DFT-PBEsol run on Rb₂Al₂PbSn (P4mm, no. 99) finished: V/N = 32 Å3/atom
DFT-PBEsol run on HgSnGePAs (Pm, no. 6) finished: lowest zone-center optical phonon frequency (negative if imaginary) = 32.47 1/cm
DFT-r2SCAN run on WC-type NbN finished: a-axis lattice constant = 2.953 angstrom, unit-cell edge length c = 2.876 angstrom, ρ_calc = 8.174 g/cm3, nearest-neighbor distance averaged over all atoms = 2.230 angstrom, smallest first-neighbour distance of nitrogen = 2.230 angstrom, longest center-to-vertex distance in the N coordination polyhedron = 2.230 angstrom; vs measured: a = 2.95 Å (WC type, Nb-rich limit of homogeneity range); NbN (phase not stated): density = 8.4 g/cm³ (298 K)
DFT-r2SCAN run on Mn4N3 (I4/mmm) finished: calculated E_g = 0.0 eV
DFT-HSE06 run on Sr₃PbCu₂O₆ (P1, no. 1), Cm configuration (remark: doubtful: this method may have relaxed the cell to another structure than the given one) finished: V/N = 15 Å3/atom
vdW-DF2 run on Zr₂Sn₃S₆Se₄ (P3m1, no. 156) finished: ΔH_f = -0.8 eV/atom
DFT-PBEsol run on Bi (Pnma, no. 62) finished: mean density of states in a window of roughly ±0.4 eV centred on E_F = 0.503 states/eV per atom
rMS-RPBEl run on ScTi₃Bi₂P₂ (P-6m2, no. 187), P3m1 ordering, 28% unlike pairs (remark: doubtful: a label or description may not fit the structure that was computed) finished: mean density of states in a window of roughly ±0.4 eV centred on E_F = 0.619 states/eV per atom